r2SCAN predicts that TaMn7Ni8As8 [R3m] has a net magnetization of 1.25 μB per atom.

r2SCAN gives Y8Si [P4/mmm] a net magnetization of 0.00 μB per atom.

r²SCAN+rVV10 gives Bi2CrS4 [C2/m] (remark: the magnetic order is undecided) a net magnetization of 0.57 μB per atom.

r2SCAN gives CoRh2Be [P4/mmm] a net magnetization of 0.85 μB per atom.

r2SCAN predicts that Mn3Fe6Ir3Ga4 [Cm] has a net magnetization of 1.13 μB per atom.

r²SCAN+rVV10 predicts that MgZr2SnO6 [Pmc2_1] has a net magnetization of 0.00 μB per atom.

r²SCAN+rVV10 gives Sc4RuIrCuCd [P4/mmm] a net magnetization of 0.00 μB per atom.

r2SCAN predicts that chalcopyrite-type LiPN2 has a net magnetization of 0.00 μB per atom.

r2SCAN gives TlYNbO2 [P3] a net magnetization of 0.00 μB per atom.

r2SCAN gives Zn3ScN3 [R-3m] a net magnetization of 0.00 μB per atom.

r²SCAN+rVV10 gives NiCoMnMo4B7N7SeS7Cl6 [P-3] (remark: the magnetic order is undecided) a net magnetization of 0.00 μB per atom.

r2SCAN predicts that La2AlCr2N5 [Cmcm] has a net magnetization of 0.60 μB per atom.

r²SCAN+U gives Ni2HfO4 [P-4m2] a net magnetization of 0.00 μB per atom.

r2SCAN gives Fe5Co2Al7 [P2/m] a net magnetization of 0.00 μB per atom.

r2SCAN gives Y2MnCoSn2 [P2_1/m] a net magnetization of 0.00 μB per atom.

r²SCAN+rVV10 predicts that HfSnWSe6 [P3m1] has a net magnetization of 0.00 μB per atom.